Ag3PdF7 (Cm); r²SCAN; hole effective mass at 19 degrees from the direction perpendicular to the ab plane: 2.8 m0; hole mass 19° off the a-axis: 5.2 m0